formula	space group	functional	energy of formation [eV per atom]
ordered AlP0.8Sb0.2	I-4	r2SCAN	-0.62
LiAgAl2Te3Se	Cm	PBEsol	-0.54